At the transition-state theory on ωB97M-V//r²SCAN+rVV10 level, the reaction [C7H17NO2Si]H* + MoO2Cl2 → [C7H17NO2Si]MoO2Cl* + HCl at a full inhibitor layer of (3-aminopropyl)triethoxysilane (bound by APTES + H* → SiC7H18NO2* + C2H6O; 1.4 per nm²), less one molecule per cell, on a-SiO2 with a surface OH coverage of 4.1 per nm² (in-plane cell area 1.45 nm², pressure of the gas 10 Pa) (remark: not checked against measurements; one patch of a glass that a learned potential made; the slab has a lower form; with estimated vibrations) shows an Arrhenius activation energy Ea with the adsorbed state as initial state, T = 400 °C of 1.43 eV, a log10 of the rate constant from the adsorbed state in s⁻¹ at 400 °C of 3.3, a log10(k_rev/s⁻¹) at 400 °C of 10.9 and a log10 of the probability of reaction per gas-surface collision at 400 °C of -5.5.

According to transition-state theory on r²SCAN+rVV10, the reaction C2F3O2* + H2O → CF3COOH + OH* at a full inhibitor layer of CF3COOH (bound by CF3COOH + NH2* → C2O2F3* + NH3; 3.4 per nm²) on amorphous Si3N4 with 4.3 NH2 and 4.3 NH per 100 Å² of surface (in-plane cell area 1.16 nm², pressure of the gas 10 Pa) (remark: this method missed its lab check on layers' densities and losses; a higher saddle may lie on the way; its edge-sharing tetrahedra may be unusually reactive; one patch of a glass that a learned potential made; the slab has a lower form) has an Arrhenius activation energy Ea with the adsorbed state as initial state, T = 250 °C of 0.60 eV, a log10(ν / s⁻¹) of the reaction out of the adsorbed state at 250 °C of 10.8, a log10 of the rate constant from the adsorbed state in s⁻¹ at 250 °C of 5.0, a log10(k_rev/s⁻¹) at 250 °C of 3.4 and a log10 of the probability of reaction per gas-surface collision at 250 °C of -5.3.